DFT results

monoclinic hafnium(IV) selenite (P2₁/c) by DFT (r2SCAN) → mean on-site force constant Φii of Hf 366 N/m, mean on-site force constant Φii of Se 562 N/m, mean on-site force constant Φii of O 244 N/m
orthorhombic KN₃H₈ (C222₁), conduction-band electrons by HSE06 + spin-orbit coupling → maximum power factor per unit relaxation time (PF/τ) at 300 K 2.9 ×10¹⁰ W/(m K² s), maximum power factor per unit relaxation time (PF/τ) at 600 K 8.0 ×10¹⁰ W/(m K² s), maximum power factor per unit relaxation time (PF/τ) at 900 K 14 ×10¹⁰ W/(m K² s)